Calculated properties

We ran DFT (r2SCAN) on Y3P2Te (space group P-3m1, No. 164) and found that its mass per unit volume is 5.07 g/cm³, its ΔE vs. competing phases is 11 meV atom⁻¹, its cohesion energy is 5.42 eV atom⁻¹ and its N(EF) is 0.22 per eV per atom.

We ran hybrid DFT (HSE06) on Ag2HgSiSe2S2 (space group Pmn21, No. 31) and found that its computed E_gap is 1.1 eV.

When the (11-24) face of Ba3(BO3)P (space group P63/mmc, No. 194) is calculated with DFT (r2SCAN), the surface energy γ is 0.7 J m-2.

We ran DFT (r2SCAN) on MnFe2Ge2 (space group Pmma, No. 51) and found that its shear modulus is 71 GPa and its Young modulus is 175 GPa.

When YScZn (space group P4/nmm, No. 129) is calculated with r2SCAN+rVV10, the intermediate-to-maximum principal plasma frequency ratio is 1, the solar absorptance of a flat surface is 44 %, the visible light transmission (VLT) at 10 nm film thickness is 33 %, the plasmonic quality factor −ε1/ε2 at 633 nm is 0.23, the reflectance at 633 nm is 54 % and the polarization contrast in reflectance at 633 nm is 4 points.

When MgCd2Se2S (space group Cmc21) is calculated with DFT (r2SCAN), the maximum electromechanical coupling coefficient k_t² is 2.0 %, the maximum longitudinal piezoelectric coefficient d33 is 7.9 pC/N, the highest longitudinal piezoelectric stress constant is 0.37 C m⁻², the largest transverse piezoelectric stress coefficient e31,f of a film clamped in plane is 0.34 C m⁻², the g33,max is 94.9 mV m/N and the maximum energy harvesting figure of merit e31,f²/ε is 1.4 GPa.

We ran DFT (r2SCAN) on TiTcB2 (space group Pnma, No. 62) and found that its net spin moment is 0.0 μB/atom.

We ran Meep, on r2SCAN on Nd3Mg4Ge (space group I4/mcm, No. 140) and found that its dense-line contrast of the mask is 93.4 % and its mask ΔBF between two pitches is 16.1 nm.

We ran DFT (r2SCAN) on perovskite CaNbO3 and found that its mass per unit volume is 4.92 g/cm³, its ΔE vs. competing phases is 62 meV atom⁻¹, its cohesion energy is 6.47 eV atom⁻¹ and its N(EF) is 0.33 per eV per atom.

When V4AlSn (space group P3m1, No. 156) is calculated with DFT (r2SCAN), the mass per unit volume is 6.20 g/cm³, the ΔE vs. competing phases is 92 meV atom⁻¹, the cohesion energy is 4.39 eV atom⁻¹ and the N(EF) is 0.65 per eV per atom.

We ran DFT (r2SCAN) on La3HgO2 (space group Immm, No. 71) and found that its resistivity ρ at 300 K is 55 μΩ-cm.

When BaSrNBr (space group R-3m, No. 166) is calculated with hybrid DFT (HSE06), the computed E_gap is 2.4 eV.